Within optB88-vdW, Ta3Te8W (space group P-6m2) (under an applied pressure of 8 GPa) is found to have an electronic density of states near the Fermi level (within about 0.4 eV) of 0.587 states/eV per atom.
Within r2SCAN meta-GGA, TiMoGe (space group Pnma) (at 7.5 GPa) is found to have an electronic density of states near the Fermi level (within about 0.4 eV) of 0.480 states/eV per atom.
Within HSE06 hybrid DFT, C4LaNi2 (space group I4_1/amd) is found to have an electronic density of states near the Fermi level (within about 0.4 eV) of 0.221 states/eV per atom.
Within r2SCAN meta-GGA, GeHfNi (space group P2_1/m) (remark: doubtful: the average over energy may be far from the value at the Fermi level itself, and can even change the other way) is found to have an electronic density of states near the Fermi level (within about 0.4 eV) of 0.333 states/eV per atom.
Within vdW-DF2, AlFe4Si2V (space group R3m) (R3m ordered phase, 25% dissimilar pairs) is found to have an electronic density of states near the Fermi level (within about 0.4 eV) of 0.470 states/eV per atom.
Al2CLa2Mn2 (space group C2/m) (ferromagnetic (010) sheets with alternating magnetization) was studied in r2SCAN meta-GGA, where its electronic density of states near the Fermi level (within about 0.4 eV) equals 0.644 states/eV per atom and its highest spin magnetic moment among all atomic sites equals 2.810 μ_B.
Within optB88-vdW, Ag2O (space group Pnma) is found to have an electronic density of states near the Fermi level (within about 0.4 eV) of 0.243 states/eV per atom.
Within r2SCAN meta-GGA, Co7Ge3Si (space group P-6m2) is found to have an electronic density of states near the Fermi level (within about 0.4 eV) of 0.848 states/eV per atom, a DOS spin polarization near EF of -44.90 % and a highest spin magnetic moment among all atomic sites of 1.753 μ_B.
monoclinic Nb12O29 (+1.6% (100) biaxial strain) was studied in r2SCAN meta-GGA, where its electronic density of states near the Fermi level (within about 0.4 eV) equals 0.179 states/eV per atom, its strain energy per atom equals 6.334 meV/atom and its average in-plane stress (σxx + σyy)/2 (tensile > 0) equals 4.467 GPa.
Within HSE06 hybrid DFT, Fe2GeMn2Sc4Si3 (space group Pm) (+3% (010) biaxial strain) is found to have an electronic density of states near the Fermi level (within about 0.4 eV) of 0.327 states/eV per atom, a DOS spin polarization near EF of -34.47 % and a highest spin magnetic moment among all atomic sites of 3.968 μ_B.
ordered Ge1.25Si1.75C (space group Pm) (uniaxial [001] strain of +2%) was studied in r2SCAN meta-GGA, where its electronic density of states near the Fermi level (within about 0.4 eV) equals 0.076 states/eV per atom, its strain energy per atom equals 3.745 meV/atom and its axial stress under uniaxial loading (tensile positive) equals 3.743 GPa.
Within r2SCAN meta-GGA, Al6Ga2Mn (space group P-6) is found to have an electronic density of states near the Fermi level (within about 0.4 eV) of 0.322 states/eV per atom and an E − E(P-62m order, 0% unlike pairs) of 68.30 meV/atom.
Within r2SCAN meta-GGA, Co2O (space group Pnnm) (on the lattice of Co2N) is found to have an electronic density of states near the Fermi level (within about 0.4 eV) of 0.731 states/eV per atom, a DOS spin polarization near EF of -89.51 % and a highest spin magnetic moment among all atomic sites of 1.977 μ_B.
Within HSE06 hybrid DFT, IrC4N2H4Br2 (space group Cmmm) (remark: doubtful: a missing or small moment may come from starting with too little spin, or none) is found to have an electronic density of states near the Fermi level (within about 0.4 eV) of 0.214 states/eV per atom.
Cu2GeTe3 (copper germanium telluride) (space group Cc) was studied in GAM, where its electronic density of states near the Fermi level (within about 0.4 eV) equals 0.211 states/eV per atom.
Within DFT (PBEsol), D024 Pd3Zr (space group P6_3/mmc) is found to have an electronic density of states near the Fermi level (within about 0.4 eV) of 0.194 states/eV per atom.
Fe2Ni9Pb (space group P4/mmm) was studied in r2SCAN+rVV10, where its electronic density of states near the Fermi level (within about 0.4 eV) equals 0.565 states/eV per atom, its DOS spin polarization near EF equals -48.30 % and its highest spin magnetic moment among all atomic sites equals 3.236 μ_B.
Within EV93, La3NbSb5 (space group P6_3/mcm) (remark: doubtful) is found to have an electronic density of states near the Fermi level (within about 0.4 eV) of 0.609 states/eV per atom.
AuMo2Se4 (space group Fd-3m) (cell parameters taken from Cr2AuSe4) was studied in N12, where its electronic density of states near the Fermi level (within about 0.4 eV) equals 0.979 states/eV per atom, its DOS spin polarization near EF equals 21.85 % and its highest spin magnetic moment among all atomic sites equals 0.664 μ_B.
Within SOGGA, Ga3Ni (space group P4_2/mnm) is found to have an electronic density of states near the Fermi level (within about 0.4 eV) of 0.418 states/eV per atom.
Ag3Al4Ir6Rh3 (space group Cm) (cell parameters taken from Ag3Rh3Co6Al4) was studied in DFT-LDA, where its electronic density of states near the Fermi level (within about 0.4 eV) equals 0.769 states/eV per atom.
In experiments on MnB2 (P6/mmm), the ordered moment is 2.6 μB (for Mn, 77 K). MnB2 (space group P6/mmm) was studied in r2SCAN+SOC, where its electronic density of states near the Fermi level (within about 0.4 eV) equals 0.135 states/eV per atom, its highest spin magnetic moment among all atomic sites equals 2.835 μ_B and its magnitude of the largest atomic orbital magnetic moment equals 0.006 μ_B.
Y2Co6Al3B (space group P-6m2) was studied in DFT (PBEsol), where its electronic density of states near the Fermi level (within about 0.4 eV) equals 0.980 states/eV per atom, its DOS spin polarization near EF equals -17.94 % and its highest spin magnetic moment among all atomic sites equals 0.201 μ_B.
Ca3Cl2Cu2O4 (space group I4/mmm) (+2% (100) biaxial strain) was studied in DFT (PBEsol), where its electronic density of states near the Fermi level (within about 0.4 eV) equals 0.150 states/eV per atom, its strain energy per atom equals 3.921 meV/atom and its average in-plane stress (σxx + σyy)/2 (tensile > 0) equals 2.373 GPa.
Within HSE06 hybrid DFT, Hf3Si4Ta4Ti (space group Amm2) is found to have an electronic density of states near the Fermi level (within about 0.4 eV) of 0.416 states/eV per atom.
Within HSE06 hybrid DFT, MnCuCo4Sn2 (space group P4/mmm) (+1.5% biaxial strain in the (001) plane, other dimensions held) (remark: doubtful: it relaxed to a cell whose proportions differ from the given one's by over 8%) is found to have an electronic density of states near the Fermi level (within about 0.4 eV) of 0.308 states/eV per atom, a DOS spin polarization near EF of -26.89 %, a highest spin magnetic moment among all atomic sites of 4.096 μ_B, a strain energy per atom of 3.366 meV/atom and an average in-plane stress (σxx + σyy)/2 (tensile > 0) of 2.774 GPa.
Within revTPSS, As2B7N3Sb2 (space group R3m) is found to have an electronic density of states near the Fermi level (within about 0.4 eV) of 0.116 states/eV per atom.
As2Ir2O7 (space group Fd-3m) was studied in DFT (PBEsol), where its electronic density of states near the Fermi level (within about 0.4 eV) equals 0.328 states/eV per atom.
GeNi3Se4 (space group Fmm2) was studied in r2SCAN meta-GGA, where its electronic density of states near the Fermi level (within about 0.4 eV) equals 0.768 states/eV per atom.
Within v2-sregTM, Pb3Si13 (space group R3m) (under an applied pressure of 6 GPa) is found to have an electronic density of states near the Fermi level (within about 0.4 eV) of 0.154 states/eV per atom.
HfSnTe4 (space group P-3m1) was studied in HSE12, where its electronic density of states near the Fermi level (within about 0.4 eV) equals 0.130 states/eV per atom.
Al6Pt5 (space group Immm) was studied in optB88-vdW, where its electronic density of states near the Fermi level (within about 0.4 eV) equals 0.310 states/eV per atom.